Calculated properties

Zr2N (space group I4_1/amd, tetragonal), (001) biaxial strain, ε = +3%; HSE06 (remark: without LO-TO splitting); top zone-centre optical mode 550 cm-1
TaNbCuNi (space group P4mm); PET-OMat-S (machine-learned potential) (remark: without LO-TO splitting); top zone-centre optical mode 227 cm-1
Rb2CdF2Br2 (space group I4/mmm, tetragonal), in the unit cell of Rb2CdF2Cl2; r2SCAN+D3(BJ) (remark: without LO-TO splitting); top zone-centre optical mode 332 cm-1
InCrO2 (space group R-3m, rhombohedral), +1.5% biaxial (11-20) strain at constant perpendicular cell length; HSE06 (remark: without LO-TO splitting); top zone-centre optical mode 604 cm-1
YbNi2Si2 (space group I4/mmm, tetragonal), (100) biaxial strain, ε = +0.75%; r2SCAN (remark: without LO-TO splitting); top zone-centre optical mode 367 cm-1
CuAgZnSiSTe3 (space group P1, triclinic); HSE06 (remark: without LO-TO splitting); top zone-centre optical mode 445 cm-1
Hf2NbSn (space group P4/mmm); PBEsol (remark: without LO-TO splitting); top zone-centre optical mode 192 cm-1
InAl3N2As2 (space group P3m1, trigonal); HISS (remark: without LO-TO splitting); top zone-centre optical mode 770 cm-1
Sr4ZnCdAs4 (space group Cm, monoclinic); PET-OMat-S (machine-learned potential) (remark: without LO-TO splitting); top zone-centre optical mode 178 cm-1
Ca3S2BrCl (space group Cm); LDA (remark: without LO-TO splitting); top zone-centre optical mode 297 cm-1
ordered GaAs0.5Sb0.5 (space group P3m1, trigonal), under 2 GPa pressure; r2SCAN (remark: without LO-TO splitting); top zone-centre optical mode 265 cm-1
ZrSn2S6 (space group C2/m, monoclinic); rVV10 (remark: without LO-TO splitting); top zone-centre optical mode 313 cm-1